Al₅Mo₇N₁₄ (space group Cm), dilute limit of O doping | r2SCAN | ΔV per O-for-N substitution 1.0 Å^3